GaAlSTeSe [P1] was studied in PET-OMAD-S (machine-learned potential), where its energy difference ΔE with respect to the P1 arrangement having 71% dissimilar-atom pairs equals 7.891 meV atom⁻¹.